* BaOCl (space group C2/m): MACE-MPA-0+D3(BJ) (machine-learned potential) lowest optical-branch frequency at the BZ center (negative for an imaginary mode) 70.75 cm⁻¹
* Ti4NbC4 (space group I4/m): GFN1-xTB (tight binding) lowest optical-branch frequency at the BZ center (negative for an imaginary mode) 142.7 cm⁻¹
* Na2TlPSe4 (space group I-42m, tetragonal): HSE12s lowest optical-branch frequency at the BZ center (negative for an imaginary mode) 25.44 cm⁻¹
* CdS (space group R3m), +0.75% biaxial strain in the (0001) plane: Stillinger-Weber (force field) lowest optical-branch frequency at the BZ center (negative for an imaginary mode) 53.79 cm⁻¹